Simulation summary

r²SCANh gives PbMg23Zn8S32 in P-42m, #111 a cell volume per atom of 22.2 A^3/atom. r2SCAN predicts that Th2Ir6B in Fm-3m, #225 has a cell volume per atom of 16.5 A^3/atom. r2SCAN gives Cr4Re in I4/m, #87 a cell volume per atom of 12.9 A^3/atom. r²SCAN+D4 gives Sb2Se2S in Pnma a cell volume per atom of 27.5 A^3/atom. r²SCAN+rVV10 predicts that WCd3Zn4Sn8Sb16 in I-4, #82 has a cell volume per atom of 32.5 A^3/atom. r²SCAN+rVV10 predicts that Hg2GeSiAs4 in I-4 has a cell volume per atom of 24.4 A^3/atom. r2SCAN predicts that Fe2Co3Si in Cmmm, #65 has a cell volume per atom of 11.1 A^3/atom. r2SCAN gives Sc4SnTe4 in C2/m a cell volume per atom of 28.3 A^3/atom.